formula	space group	system	method	remark	result
CuNiFeGe$_2$	P3m1	-	r2SCAN	-	formation energy 0.0 eV per atom
Rb$_2$WSe$_4$ (rubidium tetraselenotungstate)	Pnma	(210) face	r2SCAN+rVV10	-	specific surface energy 0.2 J m-2
In2AsP	P-4m2	-	r2SCAN	-	average volume per atom 27 A^3/atom
Zn$_2$ZrGe	P4/mmm	-	r2SCAN	-	calculated bandgap 0.0 eV
YRhZn	Pnma	-	r2SCAN	-	calculated bandgap 0.0 eV
In$_5$Rh$_2$	C2/m	-	r2SCAN	-	G-modulus 33 GPa; Young's modulus E 90 GPa
MoUC$_2$	Pnma	(103) face	PBEsol	-	WF 3.9 eV
Pt$_3$Sc$_4$Li	I4/mmm	(213) face	r2SCAN	-	specific surface energy 1.5 J m-2
Ga$_6$Y	P4/nbm	-	r2SCAN+rVV10	-	formation energy -0.4 eV per atom
SnPb$_4$S$_5$	I4/mmm	-	HSE06	-	calculated smallest direct gap 0.38 eV
Ti$_4$C$_3$N	R-3m	(01-18) face	r2SCAN	on (01−18), O next to Ti, H to C	H$_2$O dissociated-state energy with the fragments next to each other (r2SCAN meta-GGA) -0.78 eV
Al$_{12}$EuO$_{19}$	P6$_3$mc	-	r2SCAN	-	B$_0$ 207 GPa